Computed values

crystal; space group; system; method; calculated widest band gap in the vicinity of the Fermi level [eV]; calculated E_gap (HOMO-LUMO) [eV]; measured
Mg2Zn3O5; R3m, rhombohedral; neutral interstitial Mg (Mg_i), calculated in a cell of 30 atoms; r2SCAN; 0.889; 0.889; Zn0.6Mg0.4O (alloy, wurtzite, P63mc): optical gap 4.35 eV (film, 298 K, direct-gap plot, excitonic edge, barrier layer, optical transmittance)
WMo3Te8; Pmm2; neutral H interstitial, 24-atom cell; PBE; 0.388; 0.000; -